{"formula": "zirconium zinc sulfide Zr₄Zn₂S", "sg": "C2/m, No. 12", "case": "(100)-oriented surface, 8.9 Å film", "xc": "hybrid DFT (HSE06)", "work function [eV]": 3.63}
{"formula": "MgYAl₄ intermetallic", "case": "(100) film, about 9 Å thick ({11-20} on the underlying hexagonal axes), with Ag for the outermost Mg", "xc": "hybrid DFT (HSE06)", "work function [eV]": 4.02}
{"formula": "barium gold indium silicide BaAuIn₂Si", "sg": "I4mm, No. 107", "case": "(100)-oriented surface, 4.6 Å film", "xc": "hybrid DFT (HSE06)", "work function [eV]": 3.59}
{"formula": "Sr₅Mg₄Zn intermetallic", "sg": "P4/mmm, No. 123", "case": "(101)-oriented surface, 4.0 Å film", "xc": "hybrid DFT (HSE06)", "work function [eV]": 2.87}